Co3Ni3C (space group P-3m1); r2SCAN meta-GGA; volumetric mass density 8.09 g cm⁻³; energy above the lowest-energy combination of other phases 116 meV per atom; cohesion energy 5.01 eV/atom; DOS at E<sub>F</sub> 0.75 per eV per atom
Cu<sub>4</sub>SrO<sub>3</sub> (space group Pmmm, no. 47); r2SCAN meta-GGA; volumetric mass density 6.35 g cm⁻³; energy above the lowest-energy combination of other phases 62 meV per atom; cohesion energy 4.34 eV/atom; DOS at E<sub>F</sub> 0.17 per eV per atom
NbNiF<sub>8</sub> (space group P-1, no. 2); r²SCAN+U+rVV10; volumetric mass density 3.92 g cm⁻³; energy above the lowest-energy combination of other phases 21 meV per atom
W<sub>3</sub>TiSi<sub>2</sub> (space group Fdd2, no. 43); r2SCAN meta-GGA; volumetric mass density 12.47 g cm⁻³; energy above the lowest-energy combination of other phases 32 meV per atom; cohesion energy 6.66 eV/atom; DOS at E<sub>F</sub> 0.46 per eV per atom